Computed values

cotunnite-type ThS2, (001) surface plane, 4.3 Å film | GGA-PBEsol | valence band maximum below the vacuum level: 6.84 eV
LaSi2TaO8 (I-4m2, #119), (100) surface plane, 3.4 Å film | GGA-PBE | valence band maximum below the vacuum level: 6.67 eV
BN (F-43m, #216), (110) surface plane, 12.8 Å film | GGA-PBE | valence band maximum below the vacuum level: 6.67 eV
zinc-blende AlP (F-43m), (110) surface, 15.6 Å film | r2SCAN+rVV10 | valence band maximum below the vacuum level: 6.01 eV
Ge2SiH, two-dimensional (2D) nanosheet, with Br for the outermost H | HSE | valence band maximum below the vacuum level: 5.84 eV
Bi3SbO2S4, two-dimensional (2D) nanosheet | r²SCAN (remark: doubtful) | valence band maximum below the vacuum level: 5.60 eV
HfZrS3Se (Cm, #8), two-dimensional (2D) nanosheet, 1 layer | PBE+D3(BJ) | valence band maximum below the vacuum level: 6.00 eV
In2GaPAs2 (P3m1, #156), (11-20) surface plane, 8.4 Å film | HSE | valence band maximum below the vacuum level: 5.48 eV